compound, symmetry, case, theory, specific surface energy [J m⁻²]
ordered Zr0.5Ti0.5Si, Pmc21, "(010) face, 15.4 Å film", PET-OMat-S (machine-learned potential), 2.13